Simulation summary

antimony (Pm-3m, No. 221), at 6 GPa; PBE+D3(BJ) (remark: doubtful); average DOS within approximately ±0.2 eV of the Fermi level: 0.434 states/eV per atom
Pb2CaMoO6 (Fm-3m, No. 225); HSE06@PBE; calculated min. direct gap: 3.536 eV
Nb3ZrO8 (I-42m, No. 121), -1.5% biaxial strain in the (110) plane; DFT (PBEsol) (remark: doubtful); average DOS within approximately ±0.4 eV of the Fermi level: 0.796 states/eV per atom
NbTi3Si4 (Pmmm), +1.2% biaxial strain in the (001) plane; DFT (PBEsol); average DOS within approximately ±0.2 eV of the Fermi level: 0.613 states/eV per atom; E_strained − E_unstrained: 1.998 meV atom⁻¹; average of the two in-plane principal stresses (tension taken as positive): 1.885 GPa
ordered Mg0.25Zn0.75Se (Pm-3m, No. 221); DFT (PBE); G_Hill: 38.84 GPa; isotropic Young's modulus in the Voigt–Reuss–Hill (VRH) scheme: 97.99 GPa; elastic stiffness c11: 126.9 GPa; elastic stiffness c12: 39.20 GPa; elastic stiffness c44: 35.82 GPa; Poisson's ratio from the Hill-averaged bulk and shear moduli: 0.261
KVSe2 (R3m); DFT-LDA; average DOS within approximately ±0.2 eV of the Fermi level: 1.071 states/eV per atom; ⟨vF⟩: 0.923 10⁵ m/s; spin polarisation in the vicinity of the Fermi level: 99.98 %; largest atomic spin magnetic moment: 1.817 μ_B
Cu2MgSiO4 (P-3m1), at 9 GPa; DFT (PBE); V/N: 10.3 Å3/atom
hexagonal iron selenide (P6_3/mmc, No. 194); DFT (PBE); total magnetic moment per atom: 1.19 Bohr magnetons per atom
ordered Mg0.25Hg0.75O (Pm, No. 6); DFT (PBE); calculated E_gap: 0.00 eV
KLaTi2O6 (P4/mmm), on the lattice of KLaHf2O6; DFT (PBEsol); calculated E_gap: 1.52 eV
Ge3C2 (Imm2, No. 44), at 16 GPa; DFT-LDA; average DOS within approximately ±0.2 eV of the Fermi level: 0.121 states/eV per atom
niobium oxide arsenate (P4/nmm, No. 129), -1% uniaxial strain along [110]; DFT (PBE); E_strained − E_unstrained: 0.592 meV atom⁻¹; uniaxial tensile stress (negative in compression): -1.304 GPa
pyrite-type PdS2 (Pa-3); DFT (PBE) (remark: doubtful: it includes the strain energy of another functional's geometry); formation enthalpy: -0.22 eV/atom [observed: PdS2 (Pbca): formation enthalpy -81.2 kJ/mol (298 K)]
beta-silicon nitride, +3% uniaxial strain along [0001], other dimensions held; PET-OMat-S (machine-learned potential); E_strained − E_unstrained: 14.32 meV atom⁻¹; uniaxial tensile stress (negative in compression): 13.99 GPa
Al3As2Sb (P3m1, No. 156); DFT (PBEsol); elastic stiffness c13: 32.82 GPa; elastic stiffness c33: 134.1 GPa; elastic stiffness c44: 26.87 GPa; Poisson's ratio from the Hill-averaged bulk and shear moduli: 0.277; HV (empirical estimate): 5.076 GPa; isotropic aggregate VP: 5.284 km/s
TiSi2O6 (C222, No. 21), on the lattice of SnSi2O6; DFT (PBE); average nearest-neighbor distance: 1.670 Å; mean distance between the titanium site and the 4 closest atoms: 1.830 Å
NbTi3O8 (Pmm2, No. 25), +1.2% biaxial strain in the (010) plane; DFT (r2SCAN); V/N: 17.7 Å3/atom
ordered Sc0.5Al0.25Ga0.25N (P3m1, No. 156); DFT (PBEsol); hole effective mass (harmonic mean over directions): 4.180 m0
ordered W0.5Mo0.5Se2 (P-6m2, No. 187), +4.5% biaxial strain in the (0001) plane, other dimensions held; PBE+D3(BJ) (remark: without LO-TO splitting); highest optical phonon frequency at Γ: 333 cm⁻¹
MgSnO2 (P4mm, No. 99); PBE0@PBE; calculated min. direct gap: 3.593 eV
TaNbCrC3 (Imm2); DFT (PBEsol); total magnetic moment per atom: 0.33 Bohr magnetons per atom
BVSi2 (R3m, No. 160), at 2 GPa; DFT (PBEsol); V/N: 12.1 Å3/atom
Al4NP3 (R3m); DFT (PBE) (remark: without LO-TO splitting); highest optical phonon frequency at Γ: 668 cm⁻¹
lead selenide (Pm-3m, No. 221); GFN1-xTB (tight binding); ΔE (vs. Cmcm phase): 238.2 meV atom⁻¹